First-principles data

MoO2Cl2 adsorbed on a full inhibitor layer of aniline (bound by aniline → C6H6N* + ½ H2; 1.9 per nm²) on Ru(0001) (clean surface) (surface cell area 1.57 nm²) was studied in r2SCAN+rVV10, where its shortest distance from the molecule's Mo to the surface's Ru equals 2.64 Å, its height of the precursor's Mo above the undisturbed layer's top heavy atom equals 0.0 Å and its net Bader charge of the adsorbed molecule equals -1.12 e.
The reaction PH3(g) → PH2* + H* (dissociative adsorption; PH2 goes to the Ge atom and H to the Sn atom) at the two atoms of one dimer (bare Ge and bare Sn) on otherwise H-terminated Ge(001)-(2×1) (2.56 nm² supercell) was studied in HSE06-D3(BJ)//r2SCAN+rVV10 with a ωB97M-V cluster correction (remark: r2SCAN+rVV10 missed its lab check on barriers), where its activation barrier (from the adsorbed state) equals 1.36 eV, its transition-state energy (relative to the separated reactants) equals 0.34 eV and its reverse barrier equals 1.80 eV.
a bilayer of α-In2Se3-type Ga2Se3 (fourfold side down) sliding from AbBcA BcCaB to AbBcA CaAbC stacking (stacking order: bottom → top, anions: uppercase) was studied in DFT-LDA (remark: not checked against measurements; rough, as the gap is nearly or fully closed), where its change in the electrostatic potential step (vacuum above minus below) equals 15.4 mV, its switchable 2D polarization (half the magnitude of the change in the vertical dipole per area) equals 0.068 pC/m and its peak interlayer shear stress (out of AbBcA BcCaB stacking) equals 395 MPa.
Within DFT (r2SCAN), the Si-Cl pair (SiC–ClC) in 4H-SiC (4H polytype, charge +3, C1 symmetry, local vibrational mode: the 2nd highest of 2, in a phonon gap) (remark: its lab check passed, but had no case like this) is found to have a harmonic wavenumber of 689 cm-1, a harmonic wavenumber (³⁰Si in place of ²⁸Si at the defect's Si) of 679 cm-1 and a harmonic wavenumber (³⁰Si in place of ²⁸Si at a Si 2.14 Å from the defect's Si) of 684 cm-1.